Calculated properties

compound & case & functional & remark & result \\
\hline
gaseous Rh(C2H4)2 & name: bis(ethylene)rhodium & G0W0@ωB97X-D3(BJ)//ωB97X-D3(BJ) & not checked against measurements & ionisation energy of occupied level 13, counted from the highest, degenerate levels grouped 19.3 eV; ionisation energy of occupied level 14, counted from the highest, degenerate levels grouped 24.1 eV \\
gaseous SnMe2(OMe) & name: methoxodimethyltin & G0W0@ωB97X-D3(BJ)//ωB97X-D3(BJ) & not checked against measurements & ionisation energy of occupied level 13, counted from the highest, degenerate levels grouped 15.0 eV; ionisation energy of occupied level 14, counted from the highest, degenerate levels grouped 16.0 eV; ionisation energy of occupied level 15, counted from the highest, degenerate levels grouped 21.5 eV; ionisation energy of occupied level 16, counted from the highest, degenerate levels grouped 22.2 eV; ionisation energy of occupied level 17, counted from the highest, degenerate levels grouped 22.5 eV; ionisation energy of occupied level 18, counted from the highest, degenerate levels grouped 29.6 eV \\
gaseous SiMe2(OMe)2 & name: dimethoxydimethylsilane & G0W0@ωB97X-D3(BJ)//ωB97X-D3(BJ) & - & ionisation energy of occupied level 13, counted from the highest, degenerate levels grouped 17.5 eV \\
gaseous WOCl2 & name: dichlorooxotungsten & G0W0@ωB97X-D3(BJ)//ωB97X-D3(BJ) & not checked against measurements; a ground state's spin is unsure & ionisation energy of occupied level 13, counted from the highest, degenerate levels grouped 25.1 eV; ionisation energy of occupied level 14, counted from the highest, degenerate levels grouped 29.1 eV \\
gaseous HfCl(OMe)2 & name: chlorodimethoxohafnium & G0W0@ωB97X-D3(BJ)//ωB97X-D3(BJ) & not checked against measurements & ionisation energy of occupied level 13, counted from the highest, degenerate levels grouped 30.5 eV \\
gaseous Ni(Me-amd)2 & name: bis(N,N'-dimethylacetamidinato)nickel & G0W0@ωB97X-D3(BJ)//ωB97X-D3(BJ) & not checked against measurements & ionisation energy of occupied level 13, counted from the highest, degenerate levels grouped 13.1 eV; ionisation energy of occupied level 14, counted from the highest, degenerate levels grouped 13.3 eV; ionisation energy of occupied level 15, counted from the highest, degenerate levels grouped 13.7 eV; ionisation energy of occupied level 16, counted from the highest, degenerate levels grouped 14.1 eV; ionisation energy of occupied level 17, counted from the highest, degenerate levels grouped 14.5 eV; ionisation energy of occupied level 18, counted from the highest, degenerate levels grouped 15.4 eV \\
gaseous Si(GeH3)(NMe2)3 & name: tris(dimethylamino)(germyl)silane & G0W0@ωB97X-D3(BJ)//ωB97X-D3(BJ) & not checked against measurements & ionisation energy of occupied level 13, counted from the highest, degenerate levels grouped 20.3 eV; ionisation energy of occupied level 14, counted from the highest, degenerate levels grouped 21.1 eV; ionisation energy of occupied level 15, counted from the highest, degenerate levels grouped 22.9 eV; ionisation energy of occupied level 16, counted from the highest, degenerate levels grouped 27.4 eV; ionisation energy of occupied level 17, counted from the highest, degenerate levels grouped 28.0 eV \\
gaseous Hf(NMe2)3 & name: tris(dimethylamido)hafnium & G0W0@ωB97X-D3(BJ)//ωB97X-D3(BJ) & not checked against measurements & ionisation energy of occupied level 13, counted from the highest, degenerate levels grouped 26.9 eV; ionisation energy of occupied level 14, counted from the highest, degenerate levels grouped 39.0 eV; ionisation energy of occupied level 15, counted from the highest, degenerate levels grouped 39.3 eV \\
gaseous Rh(acac)(cod) & name: (acetylacetonato)(1,5-cyclooctadiene)rhodium & G0W0@ωB97X-D3(BJ)//ωB97X-D3(BJ) & not checked against measurements & ionisation energy of occupied level 13, counted from the highest, degenerate levels grouped 12.4 eV; ionisation energy of occupied level 14, counted from the highest, degenerate levels grouped 12.7 eV; ionisation energy of occupied level 15, counted from the highest, degenerate levels grouped 12.8 eV; ionisation energy of occupied level 16, counted from the highest, degenerate levels grouped 13.5 eV; ionisation energy of occupied level 17, counted from the highest, degenerate levels grouped 13.5 eV; ionisation energy of occupied level 18, counted from the highest, degenerate levels grouped 14.1 eV \\
gaseous Ga(C5Me5)Me & name: methyl(pentamethylcyclopentadienyl)gallium & G0W0@ωB97X-D3(BJ)//ωB97X-D3(BJ) & not checked against measurements & ionisation energy of occupied level 13, counted from the highest, degenerate levels grouped 14.1 eV; ionisation energy of occupied level 14, counted from the highest, degenerate levels grouped 14.5 eV; ionisation energy of occupied level 15, counted from the highest, degenerate levels grouped 14.6 eV; ionisation energy of occupied level 16, counted from the highest, degenerate levels grouped 15.2 eV; ionisation energy of occupied level 17, counted from the highest, degenerate levels grouped 15.4 eV; ionisation energy of occupied level 18, counted from the highest, degenerate levels grouped 16.7 eV \\
gaseous La(tBu)Cl2 & name: (tert-butyl)dichlorolanthanum & G0W0@ωB97X-D3(BJ)//ωB97X-D3(BJ) & not checked against measurements & ionisation energy of occupied level 13, counted from the highest, degenerate levels grouped 22.9 eV; ionisation energy of occupied level 14, counted from the highest, degenerate levels grouped 24.8 eV; ionisation energy of occupied level 15, counted from the highest, degenerate levels grouped 26.4 eV; ionisation energy of occupied level 16, counted from the highest, degenerate levels grouped 26.6 eV \\
gaseous Ir(acac)2 & name: bis(acetylacetonato)iridium & G0W0@ωB97X-D3(BJ)//ωB97X-D3(BJ) & not checked against measurements & ionisation energy of occupied level 13, counted from the highest, degenerate levels grouped 12.9 eV; ionisation energy of occupied level 14, counted from the highest, degenerate levels grouped 13.1 eV; ionisation energy of occupied level 15, counted from the highest, degenerate levels grouped 13.3 eV; ionisation energy of occupied level 16, counted from the highest, degenerate levels grouped 13.6 eV; ionisation energy of occupied level 17, counted from the highest, degenerate levels grouped 13.8 eV; ionisation energy of occupied level 18, counted from the highest, degenerate levels grouped 14.3 eV \\
gaseous Ir(PMe3) & name: (trimethylphosphine)iridium & G0W0@ωB97X-D3(BJ)//ωB97X-D3(BJ) & not checked against measurements & ionisation energy of occupied level 13, counted from the highest, degenerate levels grouped 22.5 eV; ionisation energy of occupied level 14, counted from the highest, degenerate levels grouped 24.4 eV \\
gaseous Rh(allyl)(CO)3 & name: (allyl)tricarbonylrhodium & G0W0@ωB97X-D3(BJ)//ωB97X-D3(BJ) & not checked against measurements & ionisation energy of occupied level 13, counted from the highest, degenerate levels grouped 16.7 eV; ionisation energy of occupied level 14, counted from the highest, degenerate levels grouped 18.9 eV; ionisation energy of occupied level 15, counted from the highest, degenerate levels grouped 18.9 eV; ionisation energy of occupied level 16, counted from the highest, degenerate levels grouped 19.1 eV; ionisation energy of occupied level 17, counted from the highest, degenerate levels grouped 21.9 eV; ionisation energy of occupied level 18, counted from the highest, degenerate levels grouped 25.4 eV \\
gaseous Ta(NtBu) & name: (tert-butylimido)tantalum & G0W0@ωB97X-D3(BJ)//ωB97X-D3(BJ) & not checked against measurements & ionisation energy of occupied level 13, counted from the highest, degenerate levels grouped 22.7 eV; ionisation energy of occupied level 14, counted from the highest, degenerate levels grouped 26.6 eV \\
gaseous GaCl(NEt2) & name: chloro(diethylamido)gallium & G0W0@ωB97X-D3(BJ)//ωB97X-D3(BJ) & not checked against measurements & ionisation energy of occupied level 13, counted from the highest, degenerate levels grouped 14.6 eV; ionisation energy of occupied level 14, counted from the highest, degenerate levels grouped 15.9 eV; ionisation energy of occupied level 15, counted from the highest, degenerate levels grouped 16.2 eV; ionisation energy of occupied level 16, counted from the highest, degenerate levels grouped 19.4 eV; ionisation energy of occupied level 17, counted from the highest, degenerate levels grouped 20.7 eV; ionisation energy of occupied level 18, counted from the highest, degenerate levels grouped 23.0 eV \\